Within r²SCAN, the (11$\bar{2}$0) surface plane of SrAuBi (P$\bar{6}$m2) (t$_{film}$ = 7.2 Å) is found to have a N(E) within ~0.2 eV of E$_{F}$ of 0.249 states/eV per atom.